With HSE06 on r²SCAN geometries, we obtain for an O atom (bonded to 1 In, 1 Ga and 2 Zn; to 1 In, 1 Ga and 1 Zn without the defect; 3.50 Å from the defect) at interstitial H (charge +1; as a hydroxyl; nearest metals Zn at 2.5 Å, In at 2.6 Å, Zn at 2.6 Å, Ga at 2.7 Å and Zn at 2.9 Å) in amorphous InGaZnO4 of low density (5.53 g/cm³) (remark: such values missed their lab check; a learned potential made the glass; the structure isn't a minimum in HSE06; includes a lasting rearrangement of the glass) a NQCC C_Q for ¹⁷O of -3.35 MHz.